First-principles data

non-crystalline In–Ga–Zn oxide with [In]:[Ga]:[Zn] = 2:3:1, O atom (bonded to 1 In and 3 Ga; to 1 In and 2 Ga without the defect; 3.67 Å from the defect) at an O vacancy holding one H (charge -1; as H on metal; the missing O was bonded to 1 In, 2 Ga and 1 Zn; nearest metals Ga at 1.6 Å, Ga at 1.8 Å, Zn at 2.5 Å, In at 2.8 Å and Ga at 3.3 Å) | r²SCAN (remark: such values missed their lab check; a learned potential made the glass; metals trap two of the electrons, and in HSE06 such forms are almost never as stable as charge +1) | ¹⁷O quadrupolar coupling constant C_Q: -1.66 MHz | η (EFG): 0.66
In-Ga-O in the amorphous phase (In:Ga at. ratio 1:1), O atom (bonded to 3 In and 1 Ga; 3.30 Å from the defect) at interstitial H (charge -1; as a hydroxyl; nearest metals Ga at 2.3 Å, Ga at 2.6 Å, In at 2.6 Å, Ga at 2.6 Å and In at 2.7 Å) | r²SCAN (remark: such values missed their lab check; a learned potential made the glass; metals trap two of the electrons, and in HSE06 such forms are almost never as stable as charge +1; includes a lasting rearrangement of the glass) | ¹⁷O quadrupolar coupling constant C_Q: 1.76 MHz | η (EFG): 0.29
amorphous In-Ga-Zn oxide (In:Ga:Zn = 1:2:1), O atom (bonded to 2 Ga and 1 Zn at 1.82 to 1.96 Å), defect-free, quenched sample 5 | HSE06 on r²SCAN geometries (remark: such values missed their lab check; a learned potential made the glass; the sign means little, as η is near 1) | ¹⁷O quadrupolar coupling constant C_Q: -4.43 MHz
In-Ga-O in the amorphous phase (In:Ga at. ratio 2:1), O atom (bonded to 3 In and 1 Ga; 3.13 Å from the defect) at an O vacancy holding one H (charge +1; as H on metal; the missing O was bonded to 2 In and 1 Ga; nearest metals Ga at 1.9 Å, In at 2.3 Å, In at 2.6 Å, In at 3.2 Å and In at 3.4 Å) | HSE06 on r²SCAN geometries (remark: such values missed their lab check; a learned potential made the glass) | ¹⁷O quadrupolar coupling constant C_Q: 2.89 MHz
non-crystalline In–Ga–Zn oxide with [In]:[Ga]:[Zn] = 3:2:1, O atom (bonded to 2 In and 1 Ga at 1.85 to 2.10 Å), pristine, quenched model 5 | HSE06 on r²SCAN geometries (remark: such values missed their lab check; a learned potential made the glass) | ¹⁷O quadrupolar coupling constant C_Q: 5.84 MHz
non-crystalline In–Ga–Zn oxide with [In]:[Ga]:[Zn] = 2:1:3, O atom (neighbours Ga at 1.85 Å (which has 3 O), Zn at 2.01 Å (4 O), In at 2.33 Å (5 O), In at 2.46 Å (6 O); 2.61 Å from the defect) at an O vacancy holding one H (charge -1; as H on metal; the missing O was bonded to 1 Ga and 3 Zn; nearest metals Ga at 1.8 Å, Zn at 1.9 Å, Zn at 2.5 Å, Zn at 2.9 Å and Zn at 3.3 Å) | r²SCAN (remark: such values missed their lab check; a learned potential made the glass; it may ionize in a larger cell; metals trap two of the electrons, and in HSE06 such forms are almost never as stable as charge +1) | ¹⁷O quadrupolar coupling constant C_Q: 3.77 MHz | η (EFG): 0.04
Ga-Zn-O in the amorphous phase (Ga:Zn at. ratio 1:5), O atom (bonded to 1 Ga and 3 Zn; 2.82 Å from the defect) at an O vacancy (charge 0; the missing O was bonded to 4 Zn; nearest metals Zn at 1.6 Å, Zn at 1.7 Å, Zn at 1.7 Å, Zn at 2.0 Å and Zn at 3.1 Å) | LAK on r²SCAN geometries (remark: such values missed their lab check; a learned potential made the glass; the sign means little, as η is near 1) | ¹⁷O quadrupolar coupling constant C_Q: 4.26 MHz
non-crystalline In–Ga–Zn oxide with [In]:[Ga]:[Zn] = 2:1:2, O atom (bonded to 1 In and 3 Zn at 1.96 to 2.10 Å), pristine, quenched model 6 | HSE06 on r²SCAN geometries (remark: such values missed their lab check; a learned potential made the glass) | ¹⁷O quadrupolar coupling constant C_Q: 2.74 MHz
Ga-Zn-O in the amorphous phase (Ga:Zn at. ratio 5:1), O atom (bonded to 3 Ga; 2.64 Å from the defect) at interstitial H (charge +1; as a hydroxyl; nearest metals Ga at 2.4 Å, Ga at 2.5 Å, Ga at 2.5 Å, Zn at 3.0 Å and Ga at 3.1 Å) | HSE06 on r²SCAN geometries (remark: such values missed their lab check; a learned potential made the glass) | ¹⁷O quadrupolar coupling constant C_Q: 5.89 MHz
amorphous In-Ga oxide (In:Ga = 1:5), O atom (bonded to 1 In and 2 Ga; 3.82 Å from the defect) at interstitial H (charge +1; as a hydroxyl; nearest metals Ga at 2.3 Å, Ga at 2.5 Å, Ga at 2.6 Å, Ga at 3.0 Å and Ga at 3.2 Å) | r²SCAN (remark: such values missed their lab check; a learned potential made the glass) | ¹⁷O quadrupolar coupling constant C_Q: 5.00 MHz | η (EFG): 0.53
amorphous In-Ga oxide (In:Ga = 1:2), O atom (bonded to 2 In and 2 Ga at 2.00 to 2.28 Å), defect-free, quenched sample 4 | r²SCAN (remark: such values missed their lab check; a learned potential made the glass) | ¹⁷O quadrupolar coupling constant C_Q: 2.76 MHz | η (EFG): 0.85
In-Zn-O in the amorphous phase (In:Zn at. ratio 2:1), O atom (bonded to 4 In; 3.80 Å from the defect) at interstitial H (charge +1; as a hydroxyl; nearest metals In at 2.6 Å, In at 2.6 Å, In at 2.9 Å, In at 3.4 Å and In at 3.5 Å) | LAK on r²SCAN geometries (remark: such values missed their lab check; a learned potential made the glass) | ¹⁷O quadrupolar coupling constant C_Q: -0.58 MHz
amorphous In-Ga-Zn oxide (In:Ga:Zn = 1:4:1), O atom (bonded to 1 In and 2 Ga; 3.66 Å from the defect) at interstitial H (charge -1; as H on metal; nearest metals Ga at 1.6 Å, Ga at 1.8 Å, Zn at 2.8 Å, Ga at 3.1 Å and In at 3.2 Å) | LAK on r²SCAN geometries (remark: such values missed their lab check; a learned potential made the glass; usually not the lowest form at this charge) | ¹⁷O quadrupolar coupling constant C_Q: 5.13 MHz
amorphous Ga2O3, O atom (bonded to 4 Ga; 2.78 Å from the defect) at an O vacancy holding one H (charge -1; as H on metal; the missing O was bonded to 3 Ga; nearest metals Ga at 1.4 Å, Ga at 1.5 Å, Ga at 2.6 Å, Ga at 2.8 Å and Ga at 3.4 Å) | HSE06 on r²SCAN geometries (remark: such values missed their lab check; a learned potential made the glass; the structure isn't a minimum in HSE06; metals trap two of the electrons) | ¹⁷O quadrupolar coupling constant C_Q: -2.10 MHz
amorphous In-Ga-Zn oxide (In:Ga:Zn = 5:1:6), O atom (bonded to 1 In and 3 Zn; 2.86 Å from the defect) at interstitial H (charge -1; as H on metal; nearest metals Zn at 1.7 Å, In at 1.9 Å, Zn at 2.2 Å, Zn at 3.3 Å and In at 3.5 Å) | r²SCAN (remark: such values missed their lab check; a learned potential made the glass; usually not the lowest form at this charge) | ¹⁷O quadrupolar coupling constant C_Q: -1.84 MHz | η (EFG): 0.76
non-crystalline In–Ga–Zn oxide with [In]:[Ga]:[Zn] = 10:1:1, O atom (bonded to 3 In; to 4 In without the defect; 2.38 Å from the defect) at an O vacancy (charge +2; the missing O was bonded to 4 In; nearest metals In at 2.1 Å, In at 2.2 Å, In at 2.5 Å, In at 2.6 Å and Zn at 3.4 Å) | r²SCAN (remark: such values missed their lab check; a learned potential made the glass) | ¹⁷O quadrupolar coupling constant C_Q: 5.02 MHz | η (EFG): 0.38
amorphous In-Ga-Zn oxide (In:Ga:Zn = 1:3:6), O atom (bonded to 1 In and 2 Ga; 3.27 Å from the defect) at an O vacancy (charge 0; the missing O was bonded to 1 Ga and 3 Zn; nearest metals Zn at 1.7 Å, Zn at 1.7 Å, Zn at 1.9 Å, Ga at 2.1 Å and Ga at 3.3 Å) | HSE06 on r²SCAN geometries (remark: such values missed their lab check; a learned potential made the glass) | ¹⁷O quadrupolar coupling constant C_Q: 4.45 MHz
amorphous In-Zn oxide (In:Zn = 1:2), O atom (bonded to 1 In and 3 Zn; 3.23 Å from the defect) at an O vacancy holding one H (charge -1; as H on metal; the missing O was bonded to 1 In and 3 Zn; nearest metals Zn at 1.9 Å, Zn at 2.1 Å, In at 2.3 Å, Zn at 2.4 Å and Zn at 2.8 Å) | HSE06 on r²SCAN geometries (remark: such values missed their lab check; a learned potential made the glass; it may ionize in a larger cell; metals trap two of the electrons, and in HSE06 such forms are almost never as stable as charge +1) | ¹⁷O quadrupolar coupling constant C_Q: -2.67 MHz
amorphous Ga-Zn oxide (Ga:Zn = 1:2), O atom (bonded to 1 Ga and 2 Zn; 3.15 Å from the defect) at an O vacancy (charge +2; the missing O was bonded to 1 Ga and 2 Zn; nearest metals Zn at 2.4 Å, Ga at 2.4 Å, Zn at 3.0 Å, Zn at 3.2 Å and Zn at 3.5 Å) | LAK on r²SCAN geometries (remark: such values missed their lab check; a learned potential made the glass) | ¹⁷O quadrupolar coupling constant C_Q: 4.45 MHz
Ga-Zn-O in the amorphous phase (Ga:Zn at. ratio 2:1), O atom (bonded to 2 Ga and 1 Zn; 3.90 Å from the defect) at an O vacancy (charge +2; the missing O was bonded to 3 Ga; nearest metals Ga at 2.0 Å, Ga at 2.5 Å, Ga at 3.1 Å, Ga at 3.5 Å and Ga at 3.5 Å) | r²SCAN (remark: such values missed their lab check; a learned potential made the glass) | ¹⁷O quadrupolar coupling constant C_Q: 5.25 MHz | η (EFG): 0.38
In-Zn-O in the amorphous phase (In:Zn at. ratio 1:3), O atom (bonded to 4 Zn; 2.80 Å from the defect) at an O vacancy holding one H (charge -1; as H on metal; the missing O was bonded to 3 In and 1 Zn; nearest metals In at 1.6 Å, In at 2.0 Å, Zn at 2.3 Å, In at 2.7 Å and In at 3.6 Å) | r²SCAN (remark: such values missed their lab check; a learned potential made the glass; it may ionize in a larger cell; metals trap two of the electrons, and in HSE06 such forms are almost never as stable as charge +1) | ¹⁷O quadrupolar coupling constant C_Q: 2.78 MHz | η (EFG): 0.31
In-Zn-O in the amorphous phase (In:Zn at. ratio 1:1), O atom (bonded to 3 In and 1 Zn; 2.92 Å from the defect) at an O vacancy holding one H (charge +1; as H on metal; the missing O was bonded to 2 In and 2 Zn; nearest metals Zn at 1.9 Å, In at 2.1 Å, In at 2.2 Å, Zn at 2.3 Å and Zn at 3.0 Å) | LAK on r²SCAN geometries (remark: such values missed their lab check; a learned potential made the glass) | ¹⁷O quadrupolar coupling constant C_Q: -1.63 MHz
In-Ga-O in the amorphous phase (In:Ga at. ratio 3:1), O atom (bonded to 4 In; 2.86 Å from the defect) at an O vacancy (charge 0; the missing O was bonded to 3 In and 1 Ga; nearest metals In at 1.5 Å, In at 2.4 Å, Ga at 2.5 Å, In at 2.6 Å and In at 2.8 Å) | r²SCAN (remark: such values missed their lab check; a learned potential made the glass; it may ionize in a larger cell; includes a lasting rearrangement of the glass) | ¹⁷O quadrupolar coupling constant C_Q: 3.04 MHz | η (EFG): 0.26
non-crystalline In–Ga–Zn oxide with [In]:[Ga]:[Zn] = 2:1:1, O atom (bonded to 1 In, 1 Ga and 2 Zn; 3.09 Å from the defect) at an O vacancy (charge 0; the missing O was bonded to 3 In and 1 Zn; nearest metals In at 1.8 Å, Zn at 2.1 Å, In at 2.3 Å, In at 2.3 Å and Ga at 3.3 Å) | r²SCAN (remark: such values missed their lab check; a learned potential made the glass) | ¹⁷O quadrupolar coupling constant C_Q: 3.99 MHz | η (EFG): 0.33
amorphous In2O3, O atom (bonded to 3 In; 3.66 Å from the defect) at interstitial H (charge +1; as a hydroxyl; nearest metals In at 2.4 Å, In at 2.7 Å, In at 2.8 Å, In at 2.9 Å and In at 3.7 Å) | LAK on r²SCAN geometries (remark: such values missed their lab check; a learned potential made the glass) | ¹⁷O quadrupolar coupling constant C_Q: 4.40 MHz
non-crystalline In–Ga–Zn oxide with [In]:[Ga]:[Zn] = 1:3:2, O atom (neighbours Ga at 1.82 Å (which has 4 O), Zn at 2.07 Å (4 O), Zn at 2.15 Å (5 O), In at 2.22 Å (5 O); 3.13 Å from the defect) at an O vacancy holding one H (charge -1; as H on metal; the missing O was bonded to 2 Ga and 2 Zn; nearest metals Ga at 1.8 Å, Zn at 2.2 Å, Ga at 2.4 Å, Zn at 3.3 Å and Ga at 3.6 Å) | HSE06 on r²SCAN geometries (remark: such values missed their lab check; a learned potential made the glass; metals trap two of the electrons, and in HSE06 such forms are almost never as stable as charge +1) | ¹⁷O quadrupolar coupling constant C_Q: -3.47 MHz | η (EFG): 0.83
amorphous InGaZnO4 with a low mass density of 5.53 g cm⁻³, O atom (bonded to 1 In, 1 Ga and 2 Zn; to 1 Ga and 2 Zn without the defect; 2.86 Å from the defect) at an O vacancy (charge +2; the missing O was bonded to 1 In, 1 Ga and 2 Zn; nearest metals Zn at 1.5 Å, Ga at 2.3 Å, In at 2.4 Å, Ga at 3.2 Å and Zn at 3.3 Å) | HSE06 on r²SCAN geometries (remark: such values missed their lab check; a learned potential made the glass) | ¹⁷O quadrupolar coupling constant C_Q: 5.96 MHz
Ga-Zn-O in the amorphous phase (Ga:Zn at. ratio 1:1), O atom (bonded to 1 Ga and 3 Zn; 2.56 Å from the defect) at interstitial H (charge -1; as H on metal; nearest metals Zn at 1.7 Å, Zn at 1.8 Å, Zn at 2.3 Å, Zn at 2.4 Å and Zn at 2.7 Å) | LAK on r²SCAN geometries (remark: such values missed their lab check; a learned potential made the glass; usually not the lowest form at this charge; includes a lasting rearrangement of the glass) | ¹⁷O quadrupolar coupling constant C_Q: 3.23 MHz
non-crystalline In–Ga–Zn oxide with [In]:[Ga]:[Zn] = 3:1:2, O atom (bonded to 1 In and 2 Ga; 3.21 Å from the defect) at interstitial H (charge +1; as a hydroxyl; nearest metals Zn at 2.4 Å, Zn at 2.5 Å, Zn at 2.7 Å, Zn at 2.8 Å and Ga at 3.1 Å) | LAK on r²SCAN geometries (remark: such values missed their lab check; a learned potential made the glass) | ¹⁷O quadrupolar coupling constant C_Q: 5.33 MHz
amorphous In-Ga-Zn oxide (In:Ga:Zn = 4:1:1), O atom (bonded to 4 In; 3.12 Å from the defect) at an O vacancy with one H 3.7 Å away (charge -1; as H on metal; the missing O was bonded to 4 In; the metals nearest to the vacant site are Ga at 1.7 Å, In at 1.7 Å, In at 1.8 Å, In at 3.2 Å and Zn at 3.6 Å) | HSE06 on r²SCAN geometries (remark: such values missed their lab check; a learned potential made the glass; it may ionize in a larger cell; metals trap two of the electrons, and in HSE06 such forms are almost never as stable as charge +1) | ¹⁷O quadrupolar coupling constant C_Q: 1.85 MHz
amorphous In-Ga-Zn oxide (In:Ga:Zn = 1:1:4), O atom (bonded to 2 In and 2 Zn; 3.09 Å from the defect) at interstitial H (charge -1; as H on metal; nearest metals Zn at 1.6 Å, Zn at 1.7 Å, In at 2.9 Å, In at 2.9 Å and Zn at 3.0 Å) | HSE06 on r²SCAN geometries (remark: such values missed their lab check; a learned potential made the glass; usually not the lowest form at this charge) | ¹⁷O quadrupolar coupling constant C_Q: -2.47 MHz